Simulation summary

HSE06 gives the H interstitial at the a-SiO₂/a-InGaZnO₄ interface, structural model 2 (on the a-InGaZnO₄ side, 0.1 Å from interface 1, bonds: 1 O at charge +1, 1 In and 1 Zn at charge -1, Fermi level at the valence band maximum of a-InGaZnO₄, chemical potential from H₂ molecules) (remark: one site in one model; not checked against measurements) a defect formation energy in charge state +1 of -3.23 eV and a defect formation energy in charge state -1 of 3.29 eV.
r²SCAN predicts that C11b MoSi₂ (112)[11̄0] symmetric tilt grain boundary containing interstitial B (0.82 nm² per solute atom) (remark: not checked against measurements) has an E_seg at the most stable site, relative to a bulk MoSi₂ interstitial site (negative = bound) of -1.72 eV.
r²SCAN gives an O atom (bonded to 2 In, 1 Ga and 1 Zn; to 2 In, 2 Ga and 1 Zn without the defect; 2.37 Å from the defect) at an O vacancy (charge +2; the missing O was bonded to 2 In and 1 Ga; nearest metals In at 2.3 Å, In at 2.3 Å, Ga at 2.4 Å, Zn at 2.6 Å and Zn at 3.4 Å) in amorphous In-Ga-Zn-O (In:Ga:Zn = 4:2:3) (remark: not checked against measurements; a learned potential made the glass; without the cell's charged background, about 0.2 eV higher per unit of positive charge; with the core hole its sign may differ) an initial-state O 1s binding energy relative to the average for oxygen in the defect-free film of -0.10 eV and an O 1s binding energy shift without final-state effects, relative to the same atom in the absence of the defect of 0.11 eV.
ωB97M-V//ωB97X-D3(BJ) (ωB97X-V for some structures) predicts that the pre-reaction adduct of MoOF₄ and Si(O)(OSiH₃)₂ on the gas-phase pathway to MoO(OSiF(OSiH₃)₂)F₃ (singlet; second reactant: a molecular model of a silanone, which is an Si=O; surface modeled: silica) (remark: not checked against measurements) has a ΔH_298 with respect to the isolated reactants of -87.1 kJ mol⁻¹.
PBE0-D3(BJ) gives the gas-phase reaction Ta(NtBu)(NEt2)3 + HF → Ta(NtBu)F(NEt2)2 + HNEt2 a size of the imaginary frequency along the reaction coordinate at the transition state of 230 cm-1, a F-H distance of the breaking bond at the TS of 1.088 Å, a Ta-N distance of the breaking bond at the TS of 2.125 Å, a d_TS(N-H), forming bond of 1.340 Å and a d_TS(Ta-F), forming bond of 2.700 Å.
rev-vdW-DF2 with HSE06 band edges gives an interstitial fluorine atom in B-tantalum(V) oxide (Δμ_i = 0 for all elements, relative to the elemental phases) (remark: a lower state may be missing; not checked against measurements) a defect formation energy E^f for a mid-gap Fermi level of -0.25 eV and a lowest-formation-energy charge state at midgap of -1 e.
r2SCAN+rVV10 predicts that the reaction [C4H10O3P]* + Ru(chd)(CO)3 → [C4H10O3P]Ru(chd)(CO)2* + CO (Ru(chd)(CO)3 = tricarbonyl(1,3-cyclohexadiene)ruthenium) at a full inhibitor layer of butylphosphonic acid (bound by BuPO3H2 → PC4H10O3* + ½ H2; 5.6 per nm²) on bare TiN(100) (1.78 nm² cell) (remark: not checked against measurements; from a constrained structure, not a true saddle; its electronic state is in doubt) has an E_a from the adsorbed state of 8.07 eV.
r²SCAN gives Na on Hf's site in HfZrO4 in P21 (an ordered alloy) (remark: this charge state isn't settled) a μ_Na in the PAW sphere at defect charge state q = +2 of 0.00 Bohr magnetons and a μ_Na in the PAW sphere at defect charge state q = 0 of 0.00 Bohr magnetons.
scalar-relativistic r2SCAN gives the isolated neutral Mg–In diatomic system (lowest electronic state found, unrestricted calculation) a net unpaired electron count at an internuclear distance of 0.2 Å of 1, a net unpaired electron count at an internuclear distance of 0.25 Å of 1, a net unpaired electron count at an internuclear distance of 0.3 Å of 1, a net unpaired electron count at an internuclear distance of 0.35 Å of 1, a net unpaired electron count at an internuclear distance of 0.4 Å of 1 and a net unpaired electron count at an internuclear distance of 0.45 Å of 1.
r2SCAN+rVV10 predicts that a Si atom (in C2H9N2Si; bonded to H and 2 N, and to N of the surface) of the adsorbed product of the step N-SiH(NMe2)2* + NH3 → N-SiH(NH2)(NMe2)* + HNMe2 (earlier: SiH(NMe2)3 binds at N-H and loses NMe2 as HNMe2) on β-Si3N4(0001) with 6.0 NH2 and 6.0 NH per nm² (coverage 0.67 per nm²) (remark: the product may have lower forms) has a bonded Si–H distance of 1.49 Å, a shortest Si–N bond of 1.71 Å, a d_max(Si–N) of 1.72 Å, an adsorbate–surface Si–N bond length of 1.71 Å and a height above the topmost non-hydrogen atom of the adsorbate-free surface of 1.6 Å.
RPBE ΔSCF on r2SCAN+rVV10 geometries gives a surface Ir atom (bonded to 9 Ir, and to F of the adsorbate; level with the adsorbate-free surface's top heavy atom; one of 2 alike) beside intact adsorbed TiF4 on bare Ir(111) surface (adsorbate coverage of 0.98 per nm²) (remark: its lab check passed, but had no case like this) an Ir 4f7/2 binding energy (referenced to the Fermi level, calibrated to one measured line) of 60.68 eV and an Ir 4f7/2 binding energy shift relative to the substrate peak of -0.13 eV.
r2SCAN-D4//ωB97X-D3(BJ) predicts that dissociative attachment (e + TaCl → Ta⁻ + Cl, gas phase) (remark: not checked against measurements; includes a large, rough spin-orbit shift; a ground state's spin is unsure; an atom's spin-orbit lowering may be too small) has a thermodynamic threshold (T = 0 K) of 4.22 eV.
ωB97M-V//ωB97X-D3(BJ) gives the gas-phase dissociative ionization e⁻ + GaH2(OiPr) → GaH(OiPr) + H⁺ + 2 e⁻ (remark: not checked against measurements) a thermodynamic threshold (T = 0 K) of 16.82 eV.
r2SCAN+rVV10//rev-vdW-DF2 predicts that the reaction MoO(C6H6)* → MoO* + C6H6* on Mo(111) (remark: the same calculation in rev-vdW-DF2 missed its lab check; no saddle, as the path falls straight to the products) has an E_a along the proposed path (from the adsorbed reactant) of 0.67 eV.
RPBE predicts that Mo self-diffusion along the coincidence interface of Mo(110) with Ru(0001) (matched at 15:16 surface cells, rotated by 24.7°, Ru strained by 3% and 0.9%) (remark: the same calculation in r2SCAN missed its lab check; an idealized interface) has an activation energy for diffusion along [1̄11] (including any defect formation energy) of 2.94 eV and an activation energy for diffusion along [11̄2] (including any defect formation energy) of 2.94 eV.
LAK on r2SCAN geometries gives an O atom (neighbours Zn at 2.01 Å (which has 4 O), Zn at 2.04 Å (4 O), In at 2.12 Å (5 O), In at 2.26 Å (6 O); H at 2.17 Å; 2.17 Å from the defect) at interstitial H (charge 0; as H on metal; nearest metals Zn at 1.8 Å, In at 2.3 Å, In at 2.8 Å, Zn at 3.0 Å and Ga at 3.1 Å) in amorphous In-Ga-Zn-O (In:Ga:Zn = 3:1:2) (remark: a learned potential made the glass; the structure isn't a minimum in HSE06; this form is never the stable one in HSE06) an isotropic ¹⁷O hyperfine constant a_iso of -66.0 MHz, a principal ¹⁷O HFCC (smallest in magnitude) of -36.0 MHz, an oxygen-17 principal hyperfine parameter A of intermediate magnitude of -37.0 MHz and a ¹⁷O HFC tensor principal value of greatest magnitude of -123 MHz.
rev-vdW-DF2 predicts that the reaction Al(acac)(CH3)2* → Al(acac)(CH3)* + CH3* on Al/Ir-terminated IrAl(110) (acac: acetylacetonate) (remark: this method missed its lab check) has an energy of the activated complex relative to the reactant in the gas phase of -1.67 eV.
ωB97M-V/C-PCM//B3LYP-D4 gives the aqueous oxidation of the Si-Si bond of SiHF-Si on an edge of a ten-atom cage cut from silicon and capped with H, as on a (100) face (a cluster model of silicon) by H2O2 (3 further explicit waters, etchant at 1 mol/L, multistep oxidation) (remark: this method missed its lab check; the change with temperature is unreliable) a base-10 logarithm of the per-bond Eyring rate in s⁻¹ at 80 °C and an etchant concentration of 1 mol L⁻¹ of -3.4.
scalar-relativistic PBE0 predicts that an isolated pair of neutral Te and Bi atoms (lowest electronic state found, relative to the separate atoms) (remark: not checked against measurements) has an interatomic potential at 0.4 Å of 9203.3 eV, an interatomic potential at 0.45 Å of 6482.0 eV, an interatomic potential at 0.5 Å of 4726.8 eV, an interatomic potential at 0.6 Å of 2667.4 eV, an interatomic potential at 0.7 Å of 1559.6 eV and an interatomic potential at 0.8 Å of 956.5 eV.
r²SCAN gives an isolated [111] nanowire with a diameter of 0.86 nm, made of W (tungsten) in Im3̄m, No. 229 (10-atom repeat unit) an average bond length change upon relaxation from the ideal cut of -2.7 % and a max. NW cross-sectional width (nucleus to nucleus) of 7.4 Å.
r2SCAN-D4/SMD//B3LYP-D4 predicts that the aqueous cleavage of the In-O bond of In(OH)2(H2O)-OSi(OH)3 (a cluster model of a silicate of In) by OH⁻ (3 further explicit waters, etchant at 1 mol/L, hydrolysis) (remark: this method missed its lab check; the metal has fewer neighbors than in many solids, so may react far more easily than its film; the metal may hold too few waters; ωB97M-V's barriers on metals are below measured ones; forms with a further bridge, which can be much lower, were left out) has a Gibbs free energy of activation ΔG‡ at 25 °C for the greatest climb from the reactants or any previously reached minimum of 25.3 kJ mol⁻¹ and a base-10 logarithm of the per-bond Eyring rate in s⁻¹ at 25 °C and an etchant concentration of 1 mol L⁻¹ of 8.4.
RPBE//rev-vdW-DF2 gives Rh(acac)2 → Rh(CH₃C(O)CHC(CH₂)O)(acac) + H (all species adsorbed on Rh(111)) (acac: acetylacetonate) an activation energy (E_a) relative to the adsorbed reactant state of 0.41 eV.
LAK on r2SCAN geometries gives an O atom (bonded to 1 In, 1 Ga and 1 Zn at 1.86 to 2.09 Å) in amorphous In-Ga-Zn-O (In:Ga:Zn = 1:1:4) (quenched sample no. 2, free of defects) (remark: such values missed their lab check; a learned potential made the glass) a ¹⁷O quadrupole coupling constant (C_Q) of -3.66 MHz.
ωB97M-V//ωB97X-D3(BJ) predicts that gaseous SnMe(SiH3) (name: methyl(silyl)tin) has a weight of Sn-centered 5p orbitals in the relaxed anion's excess-electron orbital of 91 %, a weight of H-centered 1s orbitals in the relaxed anion's excess-electron orbital of 6 % and a √⟨r²⟩ of the excess-electron orbital at the anion's equilibrium structure of 2.1 Å.